DFT results

PBEsol run on ordered Hf0.5Ti0.5Mn2 in F-43m, point defect Hf_Ti^{×}, 24-atom simulation cell finished: DOS within ~0.4 eV of E_F = 1.205 states/eV per atom, degree of spin polarisation around E_F = 22.11 %, cell spin magnetic moment = 9.655 μB, maximum spin magnetic moment on a single atom = 0.670 μB
AM05 run on Ag3Te in Pm-3m, point defect Pb_Ag, 1 in every 24 substituted finished: DOS within ~0.4 eV of E_F = 0.222 states/eV per atom
GFN1-xTB (tight binding) run on titanium(IV) selenide (TiSe2) in C2/m finished: DOS within ~0.4 eV of E_F = 1.776 states/eV per atom
HSE06 run on ZrTaC2 in R-3m, point defect Ti_Zr, 1 in every 8 substituted finished: DOS within ~0.4 eV of E_F = 0.206 states/eV per atom